ZnSiO3 (R-3, No. 148) (on the lattice of ZnGeO3) was studied in DFT (PBE), where its computed smallest direct gap equals 2.654 eV.

Within AM05, zincblende CdTe (F-43m, No. 216) is found to have a computed smallest direct gap of 0.740 eV. Experiment gives it a band gap of 1.56 eV (0 K).

Within DFT (LDA), W2S3Te (P3m1, No. 156) (+1% uniaxial strain along [1-100]) is found to have a computed smallest direct gap of 0.969 eV.

RbBr (Pm-3m) (+2.25% shear strain between [001] and [110]) was studied in DFT (r2SCAN), where its computed smallest direct gap equals 4.974 eV. When unstrained RbBr (rocksalt, Fm-3m) is measured, the band gap is 7.4 eV.